## VTaCoSi2 [I-4m2]
SevenNet-0 (machine-learned potential) results
lowest optical phonon at the zone centre (negative if imaginary): -157.0 cm⁻¹